## free-standing monolayer h-BN with a four-atom hole (one N and its three neighbours) whose 6 rim atoms each carry one H, plus one adsorbed Cs atom
HSE06+rVV10 on r2SCAN+rVV10 geometries results
remark: not checked against measurements
permeation barrier across the sheet, referenced to the landing site: 2.73 eV

## one F atom on free-standing single-layer 1H-WS$_{2}$ with an opposite-face S divacancy of minimal separation
HSE06-D3(BJ) on r2SCAN+rVV10 geometries results
remark: r2SCAN+rVV10 missed the one such barrier measured; bonds of the sheet break open; only between two bound sites, not for getting free; partly strain, at r2SCAN+rVV10's lattice constant
activation energy for crossing the sheet from the site where it lands: 2.69 eV

## single V atom on freestanding h-BN monolayer with a 21.8° tilt grain boundary of pentagon-heptagon (5-7) pairs containing N-N bonds
rev-vdW-DF2 on r2SCAN+rVV10 geometries results
remark: not checked against measurements; a trap on the path costs more to leave; from below, a trap on the path costs more to leave
energy barrier for penetration through the sheet from above, measured from the landing site: 0.77 eV
activation energy for passing through the sheet from below, starting from the landing site: 0.73 eV

## isolated Ti atom on suspended defect-free single-layer h-BN, strained 6% biaxially in tension
HSE06+rVV10 on r2SCAN+rVV10 geometries results
remark: not checked against measurements; assumes that the spin changes freely
permeation barrier across the sheet, referenced to the landing site: 3.08 eV

## single N atom on free-standing monolayer hexagonal BN with a one-ring nanopore of six missing atoms, rimmed by 6 atoms each with one H
rev-vdW-DF2 on r2SCAN+rVV10 geometries results
remark: r2SCAN+rVV10 missed the one such barrier measured; the atom probably desorbs more easily than it passes; assumes that the spin changes freely; changing places with one of the sheet's atoms may be far easier; partly strain, at r2SCAN+rVV10's lattice constant
activation energy for crossing the sheet from the site where it lands: 1.28 eV